DFT results

According to r2SCAN, CF-type Al2CaO4 has a shear modulus G of 137 GPa and a Young modulus of 337 GPa.
At the r2SCAN level, SrY2Si3O10 in P-1 shows a shear modulus G of 50 GPa and a Young modulus of 129 GPa.
According to r²SCAN+rVV10, Tl3SiTe3 in P-1, no. 2 has a shear modulus G of 8 GPa and a Young modulus of 21 GPa.
At the r2SCAN level, Sc8As4Se3 in C2/m, no. 12 shows a shear modulus G of 54 GPa and a Young modulus of 132 GPa.
According to r2SCAN, CaLiP in P-6m2, no. 187 has a shear modulus G of 33 GPa and a Young modulus of 81 GPa.
According to r2SCAN, Sc2Sb in P4/nmm, no. 129 has a shear modulus G of 47 GPa and a Young modulus of 117 GPa.
At the r2SCAN level, HgLiRbS2 in I-4m2, no. 119 shows a shear modulus G of 14 GPa and a Young modulus of 36 GPa.
According to r²SCAN+rVV10, Ba3As2O8 in R-3m, no. 166 has a shear modulus G of 40 GPa and a Young modulus of 103 GPa.
At the r2SCAN level, ZrMn6Si6 in P6/mmm shows a shear modulus G of 132 GPa and a Young modulus of 315 GPa.
According to r²SCAN+rVV10, Sb2TeI in R-3m, no. 166 has a shear modulus G of 13 GPa and a Young modulus of 34 GPa.
According to r²SCAN+U, fluorite-type MnF2 has a shear modulus G of 37 GPa and a Young modulus of 101 GPa. Measurements on MnF2 (rutile, P42/mnm) find a shear modulus of 31.65 GPa (300 K, Hill average of single-crystal constants, pulse ultrasonic).
At the r2SCAN level, CdCuP in F-43m, no. 216 shows a shear modulus G of 13 GPa and a Young modulus of 36 GPa.
According to r2SCAN, Fe6GaAl5 in Cmmm has a shear modulus G of 80 GPa and a Young modulus of 202 GPa.
At the r2SCAN level, TlI in Fm-3m, no. 225 shows a shear modulus G of 6 GPa and a Young modulus of 17 GPa.
At the r2SCAN level, InBiS2 in P21/m, no. 11 shows a shear modulus G of 15 GPa and a Young modulus of 41 GPa.
At the r²SCAN+U level, Co2MgK3F9 in P4/mmm, no. 123 shows a shear modulus G of 43 GPa and a Young modulus of 109 GPa.
According to r2SCAN, SnMnO3 in R3c, no. 161 has a shear modulus G of 80 GPa and a Young modulus of 209 GPa.
According to r2SCAN, MgBa4Si2N6 in Fddd, no. 70 has a shear modulus G of 31 GPa and a Young modulus of 83 GPa.
At the r2SCAN level, Nd3Ni2Sn7 in Cmmm shows a shear modulus G of 42 GPa and a Young modulus of 106 GPa.
According to r2SCAN, CaB2C4 in Amm2, no. 38 has a shear modulus G of 88 GPa and a Young modulus of 220 GPa.
According to r2SCAN, K2AlH4F in P4/mmm has a shear modulus G of 15 GPa and a Young modulus of 37 GPa.
At the r2SCAN level, KSrCO3F in P-6m2, no. 187 shows a shear modulus G of 24 GPa and a Young modulus of 62 GPa.
At the r²SCAN+rVV10 level, SnIn2ZnSb4 in I-42m, no. 121 shows a shear modulus G of 24 GPa and a Young modulus of 63 GPa.
At the r²SCAN+rVV10 level, zinc-blende CdSe in F-43m shows a shear modulus G of 14.4 GPa and a Young modulus of 39.8 GPa. Measurements on CdSe (F-43m) find a Young's modulus of 53 GPa (film, on GaSb (211)B substrate, nanoindentation). Measurements on CdSe (P63mc) find a shear modulus of 15.3 GPa.